Compound	Case	Theory	Remark	Result
Sc in place of one Si atom 0.6 Å below the Si-terminated C54-TiSi2(111) surface	axes a < b < c	BEEF-vdW on rescaled rev-vdW-DF2 geometries	the same calculation in rev-vdW-DF2 missed its lab check on pure metals; the clean surface is partly reconstructed; metastable, as a structure with a displaced host atom lies over 1 eV lower	substitution energy (Sc taken from solid Sc, Si returned to solid Si) 0.62 eV; segregation energy (from the like site 4.4 Å deep, negative if this site is favored) -0.38 eV
Mo_Hf in a-Hf41Si11N48	average over sites	r2SCAN	not checked against measurements; a learned potential made the glass	substitution energy (against bulk Mo and bulk Hf) 2.88 eV